* Ba<sub>2</sub>MgP<sub>2</sub> (space group Ibam), S incorporated on the P sublattice, 1-in-12 replacement: SevenNet-l3i5+D3(BJ) (machine-learned potential) substitution energy -1.73 eV
* TiVMo2N4 (space group P3m1): AM05 density of states within about 0.2 eV of the Fermi level 0.518 states/eV per atom
* Mg<sub>6</sub>Pt<sub>5</sub>Ag (space group P2/m): DFT (r2SCAN) formation energy -0.79 eV per atom
* Mg<sub>6</sub>VFeO<sub>8</sub> (space group P4/mmm), neutral antisite vanadium on the Mg sublattice (site 3 of 3), supercell size: 32 atoms, reference: pure elements: DFT (LDA) (remark: doubtful: it includes the strain energy of another functional's geometry) formation energy 2.61 eV
* Nb<sub>8</sub>Ni (100) surface (space group I4/mmm), slab thickness = 4.8 Å: DFT (r2SCAN) work function 3.73 eV
* CaCu<sub>2</sub>In (space group Pmma), neutral O at an interstitial site, supercell size: 32 atoms, reference: pure elements: r2SCAN+D4 formation energy -3.34 eV
* Cr<sub>8</sub>N (100) surface (space group P4<sub>2</sub>/mnm), slab thickness = 12.4 Å: DFT (PBEsol) work function 4.98 eV
* VAlO<sub>3</sub> (space group P2<sub>1</sub>/m): PBEsol+U (remark: not the ground state) net magnetic moment 0.40 μB per atom